- ordered CdSe$_{0.5}$S$_{0.5}$ (space group P$\bar{4}$m2, no. 115), +1.5% biaxial strain in the (001) plane: PBEsol lowest zone-center optical phonon frequency (negative if imaginary) 47.23 cm^-1
- TlAl$_2$CP (space group P4mm, no. 99): LDA lowest zone-center optical phonon frequency (negative if imaginary) 70.39 cm^-1
- GeS, isolated sheet, on the lattice of GeSe: LDA lowest zone-center optical phonon frequency (negative if imaginary) 77.50 cm^-1
- ordered Sn$_{0.25}$Ge$_{0.75}$ (space group P$\bar{3}$m1, no. 164), +1.6% biaxial strain in the (0001) plane: PBEsol lowest zone-center optical phonon frequency (negative if imaginary) 36.34 cm^-1
- BaZnF$_4$ (space group Cmc2$_1$, no. 36): r2SCAN lowest zone-center optical phonon frequency (negative if imaginary) 53.17 cm^-1, average ε$_∞$ 2.408, direction-averaged n(0) 1.552 [experiment: refractive index = 1.49 (at 1060 nm, least principal value)]
- Mg$_4$GeSiO$_8$ (space group F$\bar{4}$3m, no. 216), on the lattice of Mg4PbSiO8: PBEsol lowest zone-center optical phonon frequency (negative if imaginary) 158.2 cm^-1, average ε$_∞$ 3.334, direction-averaged n(0) 1.826, birefringence n$_∥$ − n$_⊥$ relative to the optic axis 0.000
- MoVSi (space group F$\bar{4}$3m, no. 216): MACE-MPA-0 (machine-learned potential) lowest zone-center optical phonon frequency (negative if imaginary) 196.8 cm^-1
- CdHgSTe (space group R3m): PET-OMAD-S (machine-learned potential) lowest zone-center optical phonon frequency (negative if imaginary) 19.82 cm^-1
- YAgO$_2$ (space group P6$_3$/mmc, no. 194): r2SCAN lowest zone-center optical phonon frequency (negative if imaginary) 29.69 cm^-1, average ε$_∞$ 4.599, direction-averaged n(0) 2.145, birefringence n$_∥$ − n$_⊥$ relative to the optic axis -0.059
- Ti2TaWN4 (space group P3m1): MACE-MPA-0 (machine-learned potential) lowest zone-center optical phonon frequency (negative if imaginary) 84.37 cm^-1
- SC16 GaAs, at 2 GPa: Tersoff (force field) (remark: doubtful: the result may have an error that comes from the set-up or the analysis) lowest zone-center optical phonon frequency (negative if imaginary) 72.52 cm^-1
- InTe (space group P6$_3$/mmc, no. 194), +1.5% uniaxial strain along [11-20]: PET-OMAD-S+D3(BJ) (machine-learned potential) lowest zone-center optical phonon frequency (negative if imaginary) 19.51 cm^-1
- wurtzite GaSb (space group P63mc), -1.5% uniaxial strain along [11-20]: SevenNet-0 (machine-learned potential) lowest zone-center optical phonon frequency (negative if imaginary) 46.15 cm^-1
- FeCoPdMn (space group Pmmm, no. 47): SevenNet-0 (machine-learned potential) (remark: doubtful: it relaxed to a cell whose proportions differ from the given one's by over 8%) lowest zone-center optical phonon frequency (negative if imaginary) 57.79 cm^-1
- MnWSn (space group P6$_3$/mmc, no. 194): SevenNet-0 (machine-learned potential) lowest zone-center optical phonon frequency (negative if imaginary) -105.4 cm^-1
- wurtzite LiBr (space group P6$_3$mc, no. 186): PBEsol lowest zone-center optical phonon frequency (negative if imaginary) 42.63 cm^-1
- anti-CdI2-type Ti$_2$O: GFN1-xTB (tight binding) lowest zone-center optical phonon frequency (negative if imaginary) 156.5 cm^-1
- NbPtS$_2$Se$_2$ (space group P2/m, no. 10): LDA lowest zone-center optical phonon frequency (negative if imaginary) -151.9 cm^-1
- WPt$_3$ (space group I4/mmm, no. 139): r2SCAN lowest zone-center optical phonon frequency (negative if imaginary) 101.0 cm^-1
- CsLiCrO$_4$ (space group F$\bar{4}$3m, no. 216), +3% biaxial strain in the (111) plane, other dimensions held: PBE lowest zone-center optical phonon frequency (negative if imaginary) 35.71 cm^-1
- PtS$_2$ (space group P$\bar{3}$m1, no. 164), +0.8% biaxial strain in the (0001) plane: LDA lowest zone-center optical phonon frequency (negative if imaginary) 291.0 cm^-1
- CoPt$_2$Ni$_9$ (space group Cmmm, no. 65): PET-OMat-S (machine-learned potential) lowest zone-center optical phonon frequency (negative if imaginary) 82.85 cm^-1
- tetragonal AgI (space group P4/nmm, no. 129), +3% biaxial strain in the (001) plane: PBE+D3(BJ) lowest zone-center optical phonon frequency (negative if imaginary) 17.80 cm^-1
- LiRuN (space group P63mc), +1.6% biaxial strain in the (0001) plane: SevenNet-0 (machine-learned potential) lowest zone-center optical phonon frequency (negative if imaginary) 33.59 cm^-1